DFT-r2SCAN run on amorphous In-Ga-Zn oxide (In:Ga:Zn = 3:1:1), Ga atom (with a share of the trapped electrons; neighbours O at 1.87, 1.87 and 1.93 Å; nearest metal In at 2.65 Å; 3.41 Å from the defect) at interstitial H (charge -1; as a hydroxyl; nearest metals Ga at 2.4 Å, In at 2.5 Å, In at 2.6 Å, Ga at 2.9 Å and In at 3.1 Å) (remark: such values missed their lab check; a learned potential made the glass; it may ionize in a larger cell; metals trap two of the electrons, and in HSE06 such forms are almost never as stable as charge +1; includes a lasting rearrangement of the glass; the sign means little, as η is near 1) finished: quadrupole coupling C_Q of ⁷¹Ga = 13.6 MHz, field-gradient asymmetry η = 0.70
HSE06 on r2SCAN geometries run on amorphous Ga-Zn oxide (Ga:Zn = 5:1), Ga atom (bonded to 4 O; to 5 O without the defect; 2.25 Å from the defect) at an O vacancy (charge 0; the missing O was bonded to 3 Ga; nearest metals Ga at 1.6 Å, Ga at 1.7 Å, Ga at 2.3 Å, Ga at 3.2 Å and Ga at 3.3 Å) (remark: such values missed their lab check; a learned potential made the glass; includes a lasting rearrangement of the glass) finished: quadrupole coupling C_Q of ⁷¹Ga = 29.7 MHz
HSE06 on r2SCAN geometries run on gallium zinc oxide (amorphous, 1 Ga per 2 Zn), Ga atom (bonded to 4 O; 3.22 Å from the defect) at interstitial H (charge +1; as a hydroxyl; nearest metals Zn at 2.3 Å, Zn at 2.4 Å, Ga at 2.6 Å, Zn at 2.7 Å and Zn at 3.1 Å) (remark: such values missed their lab check; a learned potential made the glass; includes a lasting rearrangement of the glass; the sign means little, as η is near 1) finished: quadrupole coupling C_Q of ⁷¹Ga = -26.6 MHz
DFT-r2SCAN run on amorphous In-Ga-Zn-O (In:Ga:Zn = 2:3:1), Ga atom (bonded to 4 O; 3.57 Å from the defect) at interstitial H (charge -1; as a hydroxyl; nearest metals Ga at 2.1 Å, Ga at 2.3 Å, In at 2.4 Å, Zn at 2.7 Å and Zn at 3.2 Å) (remark: such values missed their lab check; a learned potential made the glass; the structure isn't a minimum in HSE06; metals trap two of the electrons, and in HSE06 such forms are almost never as stable as charge +1) finished: quadrupole coupling C_Q of ⁷¹Ga = 17.4 MHz, field-gradient asymmetry η = 0.62